Task: estimate the HISS+SOC result for MgY2Ga2(100) surface (P4/mbm) (7.3 Å thick film).
Answer: computed electronic band gap 0.00 eV

Q: What does r²SCAN+D3(BJ) give for Hf2TiS3Se3 (R3)?
A: The onset energy of strong light absorption (abs. coeff. 10/μm) is 1.306 eV, the optical reflectivity at a wavelength of 589 nm is 43.63 %, the RI at 589 nm is 3.343, the 589 nm extinction coefficient is 2.204, the RI at 193 nm is 2.032 and the 193 nm extinction coefficient is 1.439.

Q: What does vdW-DF2 give for the point defect Hf_{In} in chalcopyrite silver indium telluride (site fraction 1/8) (remark: doubtful: it includes the strain energy of another functional's geometry)?
A: The substitution energy E_sub is -0.27 eV.

Task: estimate the GFN1-xTB (tight binding) result for In5As4Sb (I-4).
Answer: compression modulus 49 GPa

Task: estimate the GGA-PBEsol result for MgPdF4 (Cmmm) (remark: without LO-TO splitting).
Answer: ω_max(Γ) 472 cm-1

Q: What does r²SCAN give for Sc2Ta3C4(001) surface (C2/m) (20.6 Å thick film)?
A: The mean NN distance is 2.175 Å, the film thickness measured between the outermost atomic centers is 19.08 Å and the smallest interatomic separation is 2.118 Å.

Task: estimate the PET-MAD-S 1.6 (machine-learned potential) result for the point defect Ta_{Ga}^{0} in TaRhCuGa (F-43m) (32-atom supercell, referenced to the pure elements).
Answer: formation energy E_f 1.52 eV

Q: What does HSE give for Mn2Fe3Pt2Ni3(110) surface (P4mm) (7.3 Å thick film) (remark: not the ground state)?
A: The net magnetic moment μ is 2.16 μB per atom.